Computed values

With PBE, we obtain for a KTlBr2(11-20) slab [P-3m1] (9.0 Å film) an IP of 5.4 eV.

With HSE06@PBE, we obtain for a neutral H interstitial in monoclinic NaOH [P21/m] (24-atom cell) a calculated E_LUMO − E_HOMO of 2.504 eV, a net μ_spin per cell of 1 μ_B and a largest atomic spin magnetic moment of 0.197 μ_B.

With rev-vdW-DF2, we obtain for a 2D slab of Pb3SnO4 [Pm] (2 layers) (remark: doubtful) an IP of 5.1 eV.

With PET-MAD-S 1.6 (machine-learned potential), we obtain for La3ThZn2 [Fmm2] (remark: doubtful: it relaxed to a cell whose proportions differ from the given one's by over 8%) an isotropic shear modulus μ (Hill approximation) of 10.22 GPa, a VRH Young's modulus of 27.78 GPa, a highest Γ-point phonon frequency of the simulation cell of 128.3 1/cm, a VRH Poisson's ratio of 0.359, a polycrystalline longitudinal sound velocity of 2.474 km/s and a S-wave velocity of the polycrystalline material of 1.159 km/s.

With PBE, we obtain for a neutral gallium monovacancy (VGa) in Au2InGa2 [P63/mmc] (30-atom cell) a density of states within about 0.4 eV of the Fermi energy of 0.382 states/eV per atom.

Calculations on GaAl5PSb2As3 [Pm] with PBE yield an electron band mass of 0.11 m_0.

With LDA, we obtain for AlIn2Ga2P5 [I-4m2] a heat of formation of -0.4 eV per atom.

Calculations on Mo3Ge2Si4 [C2/m] with PET-OMat-S (machine-learned potential) yield a compression modulus of 184 GPa.

With PBEsol, we obtain for Na4SeS [P4/mmm] a static dielectric constant ε0 of 7.

With r2SCAN+D3(BJ), we obtain for alpha-lanthanum carbide (remark: doubtful: it includes the strain energy of another functional's geometry) a heat of formation of -0.4 eV per atom. As measured, it has a formation enthalpy of -17 kcal/mol (298 K).

Calculations on SrPbHfTiO6 [Pmmm] with PBE+U (remark: doubtful: it includes the strain energy of another functional's geometry) yield a mixing enthalpy with respect to P4/mmm Sr2HfTiO6 and P4/mmm Pb2HfTiO6 of -0.573 meV per atom.

Calculations on a S-phase MgCuAl2(001) slab (7.1 Å film) with PBE yield a density of states within about 0.2 eV of the Fermi energy of 0.374 states/eV per atom.